Compound & Case & Method & Remark & Shortest Si–H bond length [angstrom] & Largest bonded Si–H distance [angstrom] & Shortest Si(adsorbate)–Ni(surface) bond length [angstrom] & d$_{max}$(Si–Ni) to the surface [angstrom] & Adsorbate–surface Si–Si bond length [angstrom] & Δz above the uppermost heavy atom of the adsorbate-free surface [angstrom] \\
\hline
bare NiSi(010), in the setting Pnma, whose b is the shortest axis & Si atom (in SiH3; bonded to 3 H, and to 2 Ni and Si of the surface) of reacted SiH4 (split into SiH3 (on Ni and Si) and H (on Si)), coverage 0.89 per nm² & r2SCAN+rVV10 & the thin slab distorts; the surface is metastable, as it has a lower form; other products may be lower & 1.49 & 1.65 & 2.31 & 2.50 & 2.33 & 1.7 \\